First-principles data

With r2SCAN+rVV10, we obtain for a surface O atom (bonded to 3 Hf, and to Al of the adsorbate; 3.1 Å below the adsorbate-free surface's top heavy atom) beside intact adsorbed AlMe2Cl on amorphous HfO2 surface with F at an areal density of 6.7 atoms/nm² (coverage 0.84 × 10¹⁴ cm⁻²) (remark: one small patch, and a learned potential made the glass; the surface is metastable, as it has a lower form) a min. O-Hf bond distance of 2.19 Å, a longest O–Hf bond length of 2.29 Å and a length of the O-Al bond to the adsorbed species of 1.88 Å.